Calculated properties

With r²SCAN, we obtain for neutral V<sub>Rb</sub> in Rb<sub>2</sub>CdNiF<sub>6</sub> (No. 225) (30 atoms/cell) (remark: not the ground state; doubtful: the run may have ended in a false, metastable or unconverged electronic or spin state) a net spin moment of the cell of 7 μB and a largest spin moment on one atom of 1.982 μB.